DFT results

MnAlF5 (Immm, No. 71), +0.8% (100) biaxial strain by DFT-PBEsol => magnetization M 0.71 μB/atom
VNi2 (Cmcm, No. 63) by AM05 => magnetization M 0.15 μB/atom
NiPt (Pm-3m, No. 221), lattice parameters set to NiAl values by DFT-HSE06 => magnetization M 0.67 μB/atom [experiment: unstrained NiPt (disordered, Fm-3m): saturation moment per atom 0.25 μB (disordered, vibrating sample magnetometer)]
MnCo (Pm-3m, No. 221), +1.2% (110) biaxial strain by DFT-PBEsol => magnetization M 2.00 μB/atom
BaIr (R-3m, No. 166), under an applied pressure of 6 GPa by r2SCAN+D3(BJ) (remark: doubtful) => magnetization M 0.00 μB/atom
SrLaFe (Cmcm, No. 63) by DFT-HSE06 (remark: doubtful: it relaxed to a cell whose proportions differ from the given one's by over 8%) => magnetization M 0.53 μB/atom
Cu2CoGeSe4 (I-42m, No. 121) by AM05+SOC => magnetization M 0.00 μB/atom
Co3CuN (Pm-3m, No. 221) by LAK => magnetization M 1.04 μB/atom
AuNi5 (Cmmm, No. 65) by DFT (LDA) => magnetization M 0.45 μB/atom
PtNi2Ga (I-4m2, No. 119) by rMS-RPBEl => magnetization M 0.24 μB/atom
CrSeTe (P3m1) by PBEsol+SOC => magnetization M 0.80 μB/atom
MgTaCo2 (P4/mmm, No. 123) by r2SCAN+SOC => magnetization M 0.33 μB/atom
2H-vanadium disulfide by HSE06+D3(BJ) => magnetization M 0.33 μB/atom
Co6Zn3Sn2Pb (Immm, No. 71) by DFT-HSE06 (remark: doubtful: the cells may differ in a second way, such as a distortion that only some of them made, so their differences needn't come from the stated change) => magnetization M 0.84 μB/atom
Ti3Mn2Fe (P4/mmm, No. 123), -3% (001) biaxial strain by DFT-r2SCAN (remark: doubtful) => magnetization M 0.26 μB/atom
FePdP (P4/nmm) by DFT-r2SCAN => magnetization M 0.31 μB/atom
half-Heusler DyPtBi by PBEsol+U+SOC => magnetization M 1.64 μB/atom
HfTi2Ag3 (P4/mmm, No. 123), lattice parameters set to HfTi2Zn3 values by optB88-vdW => magnetization M 0.34 μB/atom
Hf2MnRu (Fm-3m), on the lattice of Ta2MnRu by WC => magnetization M 0.00 μB/atom
TaCoCu4 (F-43m), on the lattice of TaIrCu4 by DFT-r2SCAN (remark: doubtful: the cells may be in different spin or electronic states, so their differences needn't come from the stated change) => magnetization M 0.13 μB/atom
D019 Fe3Ga (P63/mmc), +0.8% uniaxial strain along [0001] by DFT-r2SCAN => magnetization M 1.85 μB/atom
Ti3MnFe2 (P4/mmm, No. 123), under an applied pressure of 2 GPa by DFT-PBEsol => magnetization M 0.06 μB/atom
Mg5TiSn2 (C222, No. 21) by PBEsol+SOC => magnetization M 0.14 μB/atom
SrFeN (P4/nmm, No. 129) by r2SCAN+SOC => magnetization M 1.02 μB/atom
Co2NiAl (P4/mmm), at 3 GPa by WC => magnetization M 0.70 μB/atom
YMnCo4 (F-43m) by DFT-HSE06 => magnetization M 1.75 μB/atom
Sn2Mn2S3Te (Pm, No. 6) by DFT-r2SCAN => magnetization M 0.00 μB/atom
Cu2NiSnS4 (I-4) by PBEsol+SOC => magnetization M 0.15 μB/atom
CuSiO3 (R-3) by DFT-HSE06 => magnetization M 0.20 μB/atom
Ba2V2Se2OF2 (I4/mmm, No. 139) by DFT-HSE06 (remark: not the ground state) => magnetization M 0.67 μB/atom
FePtNi10 (C2/m), -2.4% uniaxial strain along [010], other dimensions held by r2SCAN+rVV10 => magnetization M 0.90 μB/atom
Zr2VIn (P4/mmm, No. 123), lattice parameters set to Zr2TaIn values by DFT-r2SCAN (remark: doubtful) => magnetization M 0.44 μB/atom